DFT results

With r²SCAN, we obtain for Cl replacing O in α-Al2O3 (space group R-3c) (net charge +1 e) a Cl displacement from the ideal lattice site of 0.15 Å.
Calculations on Cl replacing O in wurtzite BeO (space group P6_3mc) (net charge +1 e) with r²SCAN yield a Cl displacement from the ideal lattice site of 0.04 Å.